Calculated properties

formula & symmetry & system & functional & remark & result \\
\hline
cubic Al & Fm$\bar{3}$m & substitutional Cd on the Al site at the (111) intrinsic stacking fault & PBEsol on rescaled r2SCAN geometries (VASP) & not checked against measurements & segregation energy (on the site nearest the fault plane, negative if bound) -0.020 eV \\
hexagonal SiC & P6$_3$mc & thallium occupying the silicon site at a single Shockley fault with (3,1) stacking on the (0001) plane, 4H polytype, Zhdanov numbers counted towards the Si face, charge -1 & HSE06 on r2SCAN geometries (VASP) & not checked against measurements; uncertain by about 0.005 eV from the potential step across the fault & segregation energy (on the site nearest the fault plane, negative if bound, from the bulk's hexagonal site, from the side of the polar fault on which the guest's energy is lower) 0.016 eV; segregation energy (on the lowest site near the fault, negative if bound, from the bulk's hexagonal site, from the side of the polar fault on which the guest's energy is lower) -0.073 eV \\
W in place of one Si atom 2.7 Å below the Si-terminated IrSi(011) surface & - & axes b < a < c & BEEF-vdW on rescaled rev-vdW-DF2 geometries & the same calculation in rev-vdW-DF2 missed its lab check on pure metals; a whole plane shifted sideways, so it may depend on the slab's size; reference state: a whole plane shifted sideways, so it may depend on the slab's size & segregation energy (from the like site 4.5 Å deep, negative if this site is favored) -0.26 eV \\
cubic GaN & F$\bar{4}$3m & N vacancy at the intrinsic (111) stacking fault, charge +1 & r2SCAN meta-GGA & not checked against measurements & segregation energy (on the site nearest the fault plane, negative if bound, from the side of the polar fault on which the guest's energy is lower) 0.138 eV; segregation energy (on the lowest site near the fault, negative if bound, from the side of the polar fault on which the guest's energy is lower) 0.008 eV \\
one B-for-Al substitution 2.3 Å deep in θ-CuAl$_2$(001) with Al termination & - & B relaxes off the site & r2SCAN+rVV10 on rescaled rev-vdW-DF2 geometries & the same calculation in rev-vdW-DF2 missed its lab check on pure metals; metastable, as a structure with a displaced host atom lies lower; reference state: run without spin, though it may be magnetic & segregation energy (from the like site 4.7 Å deep, negative if this site is favored) 0.15 eV \\
Si-terminated NiSi$_2$(111) with one Ni atom 0.7 Å below the surface replaced by C & - & C relaxes off the site & BEEF-vdW on rescaled rev-vdW-DF2 geometries & the same calculation in rev-vdW-DF2 missed its lab check on pure metals; reference state: a whole plane shifted sideways, so it may depend on the slab's size & segregation energy (from the like site 3.8 Å deep, negative if this site is favored) -0.23 eV \\
Cu & Fm-3m & Cl on Cu's site at the top of the slip by 1/2[1-10] on (110) & PBEsol on r2SCAN geometries & not checked against measurements & segregation energy (on the site nearest the fault plane, negative if bound) -0.699 eV \\
hexagonal Ge & P6$_3$/mmc & Si_Ge at the (0001) I3 (T2) stacking fault, charge 0 & HSE06 on r2SCAN geometries (VASP) & not checked against measurements & segregation energy (on the site nearest the fault plane, negative if bound) 0.007 eV; segregation energy (on the lowest site near the fault, negative if bound) -0.010 eV \\
cubic Ag & Fm$\bar{3}$m & substitutional Mg on the Ag site at the (111) intrinsic stacking fault & PBEsol on rescaled r2SCAN geometries (VASP) & not checked against measurements & segregation energy (on the site nearest the fault plane, negative if bound) -0.020 eV \\
orthorhombic TiSi$_2$ & Fddd & Cr replacing Ti at a stacking fault with (001) fault plane, with a shift of 1/4[110], axes b < a < c & PBEsol on r2SCAN geometries & not checked against measurements & segregation energy (on the site nearest the fault plane, negative if bound) -0.042 eV; segregation energy (on the lowest site near the fault, negative if bound) -0.056 eV \\
cubic InP & F$\bar{4}$3m & P vacancy at the antiphase boundary on (110), after sliding sideways from the ideal structure, charge +1 & PBEsol on r2SCAN geometries & not checked against measurements & segregation energy (on the site nearest the fault plane, negative if bound) -0.489 eV \\
cubic Ru & Fm$\bar{3}$m & substitutional Mo on the Ru site at the (111) intrinsic stacking fault & PBEsol on rescaled r2SCAN geometries (VASP) & not checked against measurements & segregation energy (on the site nearest the fault plane, negative if bound) -0.010 eV; segregation energy (on the lowest site near the fault, negative if bound) -0.013 eV \\
tetragonal MoSi$_2$ & I4/mmm & O replacing Si at a stacking fault with (110) fault plane, with a shift of 1/4[1-11] & PBEsol on r2SCAN geometries & not checked against measurements; the reference site may not be converged; a lower structure may be missing & segregation energy (on the site nearest the fault plane, negative if bound) -0.521 eV \\
cubic NiAl & Pm$\bar{3}$m & substitutional Ni on the Al sublattice at an anti-phase boundary on (110), with a shift of 1/2[1-11], after sliding sideways from the ideal structure & RPBE on r2SCAN geometries & not checked against measurements; the reference site may not be converged & segregation energy (on the site nearest the fault plane, negative if bound) -0.176 eV \\
CoSi(100) slab with one S atom substituted at the Co site 0.1 Å below its Co/Si-terminated surface & - & S relaxes off the site & BEEF-vdW on rescaled rev-vdW-DF2 geometries & the same calculation in rev-vdW-DF2 missed its lab check on pure metals; metastable, as the impurity lies lower away from the site & segregation energy (from the like site 4.3 Å deep, negative if this site is favored) -4.62 eV \\
cubic Ir & Fm$\bar{3}$m & Cu substituting for Ir at the unstable stacking fault for 1/6[11$\bar{2}$] slip on (111) & PBEsol on r2SCAN geometries & not checked against measurements & segregation energy (on the site nearest the fault plane, negative if bound) -0.195 eV \\
cubic Al$_3$Sc & Pm$\bar{3}$m & chromium on a scandium site at a coherent twin boundary (CTB) on (111) & RPBE on r2SCAN geometries & not checked against measurements; the reference site may not be converged & segregation energy (on the site nearest the fault plane, negative if bound) -0.016 eV; segregation energy (on the lowest site near the fault, negative if bound) -0.079 eV \\
F_Ta defect at a depth of 0.6 Å in N-terminated ε-TaN(10$\bar{1}$1) & - & F relaxes off the site & rev-vdW-DF2 & this method missed its lab check on pure metals; metastable, as the impurity lies over 1 eV lower away from the site; reference state: metastable, as a structure with a displaced host atom lies lower & segregation energy (from the like site 3.7 Å deep, negative if this site is favored) -3.43 eV \\
hexagonal CdS & P6$_3$mc & Al replacing Cd at the I$_2$ fault, (0001) plane,, charge +1 & HSE06 on r2SCAN geometries & not checked against measurements & segregation energy (on the site nearest the fault plane, negative if bound, from the side of the polar fault on which the guest's energy is lower) 0.041 eV; segregation energy (on the lowest site near the fault, negative if bound, from the side of the polar fault on which the guest's energy is lower) 0.001 eV \\
Sn in place of one Rh atom 0.5 Å below the Si-terminated MnP-type RhSi(011) surface & - & axes b < a < c, Sn relaxes off the site & RPBE on rescaled rev-vdW-DF2 geometries & the same calculation in rev-vdW-DF2 missed its lab check on pure metals; reference state: a whole plane shifted sideways, so it may depend on the slab's size & segregation energy (from the like site 3.3 Å deep, negative if this site is favored) -1.58 eV \\
cubic C & Fd$\bar{3}$m & nitrogen on a carbon site at a coherent twin boundary (CTB) on (111), charge +1 & PBEsol on r2SCAN geometries & not checked against measurements & segregation energy (on the site nearest the fault plane, negative if bound) 0.009 eV; segregation energy (on the lowest site near the fault, negative if bound) -0.003 eV \\
cubic InAs & F$\bar{4}$3m & substitutional Ge on the As sublattice at an anti-phase boundary on (110), after sliding sideways from the ideal structure, charge -1 & r2SCAN meta-GGA & not checked against measurements; the reference site may not be converged & segregation energy (on the site nearest the fault plane, negative if bound) -0.384 eV \\
cubic Ta & Im$\bar{3}$m & Mn substituting for Ta at the unstable stacking fault for 1/2[1$\bar{1}$1] slip on (110) & r2SCAN meta-GGA & not checked against measurements & segregation energy (on the site nearest the fault plane, negative if bound) -0.040 eV; change in the fault energy per 1% of sites (estimated for a dilute random solution) 1.0 mJ/m² \\
W in place of one Co atom in the top plane of the Co/Si-terminated CoSi2(110) surface & - & - & BEEF-vdW on rescaled rev-vdW-DF2 geometries & the same calculation in rev-vdW-DF2 missed its lab check on pure metals; reference state: metastable, as the impurity lies lower away from the site & segregation energy (from the like site 3.8 Å deep, negative if this site is favored) -0.57 eV \\